Calculated properties

The recoil ejection of N from the surface of initially clean Mo(110) with 3.6 N atoms added per nm² (outermost surface N, 3-fold coordinated to Mo, kicked straight out along the normal, lateral cell area 0.84 nm², 0 K) was studied in r2SCAN molecular dynamics (remark: this method missed its lab check on differences between elements' cohesive energies; from the kinematics of one elastic head-on hit from behind, so not a sputtering threshold), where its minimum He ion energy needed to transfer the threshold recoil energy equals 10.3 eV, its minimum Ne ion energy needed to transfer the threshold recoil energy equals 7.34 eV, its minimum Ar ion energy needed to transfer the threshold recoil energy equals 9.24 eV, its minimum Kr ion energy needed to transfer the threshold recoil energy equals 14.5 eV, its minimum Xe ion energy needed to transfer the threshold recoil energy equals 20.4 eV and its electron beam energy at the knock-on threshold equals 43.5 keV.
The recoil ejection of Cl from the surface of reconstructed, initially unterminated m-HfO2(001) with 2 Cl substituting for each O (0.9 per nm²) (PKA: outermost Cl with 1 Cl–Hf bond to the surface, direction: outward normal, cell: 1.06 nm², temperature: 0 K) was studied in r2SCAN molecular dynamics (remark: not checked against measurements; the fragment may still share charge with the slab where its flight was stopped; from the kinematics of one elastic head-on hit from behind, so not a sputtering threshold), where its minimum He ion energy needed to transfer the threshold recoil energy equals 17.9 eV, its minimum Ne ion energy needed to transfer the threshold recoil energy equals 7.05 eV, its minimum Ar ion energy needed to transfer the threshold recoil energy equals 6.54 eV, its minimum Kr ion energy needed to transfer the threshold recoil energy equals 7.80 eV, its minimum Xe ion energy needed to transfer the threshold recoil energy equals 9.74 eV and its electron beam energy at the knock-on threshold equals 96.3 keV.